DFT results

| formula | method | remark | log₁₀ of the unimolecular rate constant k<sub>uni</sub> (s⁻¹) at 300 °C in 100 Pa of N<sub>2</sub> |
|---|---|---|---|
| the gas-phase reaction Al(CH3CH(CH3)O)Cl2 → Al(CH3)Cl2 + CH3CHO | transition-state theory on ωB97M-V//PBE0-D3(BJ) with Lindemann falloff | this method missed its lab check on main-group rates; the saddle lies below the separated products | 0.4 |